{"formula": "Pnma LaInO3(110) on I41/amd BaCu2O2(100)", "xc": "r²SCAN+rVV10", "work per unit area to separate the interface into two free surfaces [J/m2]": 1.27, "shortest nearest-neighbor distance across the interface [Å]": 1.82, "interfacial dipole energy [eV]": 0.169}
{"formula": "calcium orthovanadate (11-2) (C2/m) on top of copper indium sulfide (103) (I-42d), coincidence cell 2", "xc": "r²SCAN+rVV10", "work per unit area to separate the interface into two free surfaces [J/m2]": 1.15, "shortest nearest-neighbor distance across the interface [Å]": 2.18, "interfacial dipole energy [eV]": -1.13}
{"formula": "PtSn(10-11) (P63/mmc) on top of copper(100) (Fm-3m), coincidence cell 2", "xc": "r²SCAN+rVV10", "work per unit area to separate the interface into two free surfaces [J/m2]": 2.60, "shortest nearest-neighbor distance across the interface [Å]": 2.40, "contact potential difference Φ(PtSn) − Φ(Cu) [eV]": 0.316}
{"formula": "rhodium(110) (Fm-3m) on top of magnesium pyrovanadate (001) (P-1)", "xc": "r²SCAN+rVV10", "remark": "this method failed a lab check: work of separation", "work per unit area to separate the interface into two free surfaces [J/m2]": 1.20}
{"formula": "tantalum(110) (Im-3m) on top of silicon(110) (Fd-3m)", "xc": "r²SCAN+rVV10", "remark": "this method failed a lab check: work of separation", "work per unit area to separate the interface into two free surfaces [J/m2]": 4.02}
{"formula": "BaMoO3(100) (Pm-3m) on top of hafnium oxide (111) (P21/c)", "xc": "r²SCAN+rVV10", "remark": "this method failed a lab check: work of separation", "work per unit area to separate the interface into two free surfaces [J/m2]": 1.29}
{"formula": "calcium orthostannate (010) (Pbam) on top of molybdenum disulfide (0001) (R3m)", "xc": "r²SCAN+rVV10", "work per unit area to separate the interface into two free surfaces [J/m2]": 0.600, "shortest nearest-neighbor distance across the interface [Å]": 3.07, "interfacial dipole energy [eV]": -0.821}
{"formula": "P63/mmc Ti2AlC(0001) on P63/mmc Be(0001)", "xc": "r²SCAN+rVV10", "work per unit area to separate the interface into two free surfaces [J/m2]": 4.36, "shortest nearest-neighbor distance across the interface [Å]": 2.43, "contact potential difference Φ(Ti2AlC) − Φ(Be) [eV]": -0.618}